First-principles data

When Cu₃TeS₃Cl (R3m, #160) (biaxial ε∥ = +1%, (112̄0) plane) is calculated with PW91, the computed smallest direct gap is 0.885 eV.